ThCuAsO in P4/nmm | r²SCAN with spin-orbit coupling | signed inversion gap at the r2SCAN level (positive if normal, negative if inverted) -0.16 eV
In2TeSe2 in R3m | r²SCAN with spin-orbit coupling | signed inversion gap at the r2SCAN level (positive if normal, negative if inverted) -0.18 eV
SrPb2Bi2 in R-3m | r²SCAN with spin-orbit coupling | signed inversion gap at the r2SCAN level (positive if normal, negative if inverted) -0.85 eV
alpha-Bi₂Te₃ | r²SCAN with spin-orbit coupling | signed inversion gap at the r2SCAN level (positive if normal, negative if inverted) -0.44 eV
Rb₄CdSb₂ in R-3m | r²SCAN with spin-orbit coupling | signed inversion gap at the r2SCAN level (positive if normal, negative if inverted) 1.03 eV
inverse perovskite Ba₃PbO | r²SCAN with spin-orbit coupling | signed inversion gap at the r2SCAN level (positive if normal, negative if inverted) -0.76 eV
BaGe in Cmcm | r²SCAN with spin-orbit coupling | signed inversion gap at the r2SCAN level (positive if normal, negative if inverted) -2.01 eV
K2AuBi in P63/mmc | r²SCAN with spin-orbit coupling | signed inversion gap at the r2SCAN level (positive if normal, negative if inverted) -4.43 eV
MgAuAs in P4/nmm | r²SCAN with spin-orbit coupling | signed inversion gap at the r2SCAN level (positive if normal, negative if inverted) -1.59 eV
TlAuS₂ in I-42d | r²SCAN with spin-orbit coupling | signed inversion gap at the r2SCAN level (positive if normal, negative if inverted) -1.45 eV
half-Heusler HfIrSb | r²SCAN with spin-orbit coupling | signed inversion gap at the r2SCAN level (positive if normal, negative if inverted) 1.26 eV
Na2HgSn in Cmcm | r²SCAN with spin-orbit coupling | signed inversion gap at the r2SCAN level (positive if normal, negative if inverted) -0.47 eV
K2AgSb in R3m | r²SCAN with spin-orbit coupling | signed inversion gap at the r2SCAN level (positive if normal, negative if inverted) 0.22 eV
BaTl2Sb2 in P-6m2 | r²SCAN with spin-orbit coupling | signed inversion gap at the r2SCAN level (positive if normal, negative if inverted) -1.02 eV
CaIn₂As₂ in R-3m | r²SCAN with spin-orbit coupling | signed inversion gap at the r2SCAN level (positive if normal, negative if inverted) 0.17 eV
rock-salt SnS in Fm-3m | r²SCAN with spin-orbit coupling | signed inversion gap at the r2SCAN level (positive if normal, negative if inverted) -0.64 eV
WI₄F₂ in C2/m | r²SCAN with spin-orbit coupling | signed inversion gap at the r2SCAN level (positive if normal, negative if inverted) -0.07 eV
Cu₂MgSnSe₄ in I-42m | r²SCAN with spin-orbit coupling | signed inversion gap at the r2SCAN level (positive if normal, negative if inverted) 0.24 eV
LiPbP in P6₃/mmc | r²SCAN with spin-orbit coupling | signed inversion gap at the r2SCAN level (positive if normal, negative if inverted) -0.67 eV
tetradymite-type Bi2Te2Se in R-3m | r²SCAN with spin-orbit coupling | signed inversion gap at the r2SCAN level (positive if normal, negative if inverted) -0.25 eV
skippenite (Bi₂TeSe₂) in R-3m | r²SCAN with spin-orbit coupling | signed inversion gap at the r2SCAN level (positive if normal, negative if inverted) -0.11 eV
SrSn₂Bi₂ in P-3m1 | r²SCAN with spin-orbit coupling | signed inversion gap at the r2SCAN level (positive if normal, negative if inverted) -0.54 eV
NaLi3Bi2 in P63/mmc | r²SCAN with spin-orbit coupling | signed inversion gap at the r2SCAN level (positive if normal, negative if inverted) -1.57 eV
Li₂CaPb in Fm-3m | r²SCAN with spin-orbit coupling | signed inversion gap at the r2SCAN level (positive if normal, negative if inverted) -0.41 eV